compound & space group & theory & remark & formation energy from the elements [eV/atom] \\
\hline
In5AlP6 & Pm & BEEF-vdW & - & -0.28 \\
InGeSb & R3m & HSE06 & - & 0.13 \\
ZrTi5AlSb2 & Amm2 & PBEsol & - & -0.42 \\
Pb₄CdSe₅ & No. 139 & TM & doubtful: it includes the strain energy of another functional's geometry & -0.53 \\
ordered In₀.₆₂₅Ga₀.₃₇₅Se & No. 156 & PET-OMAD-S+D3(BJ) (machine-learned potential) & - & -0.44 \\
NaLaHf₂O₆ & No. 123 & revTPSS & doubtful: it includes the strain energy of another functional's geometry & -3.27 \\
NiZn₂Al & No. 194 & LDA & doubtful: it includes the strain energy of another functional's geometry & -0.29 \\
Ca4SbSe2Cl & I4/mmm & SCAN+rVV10 & - & -1.99 \\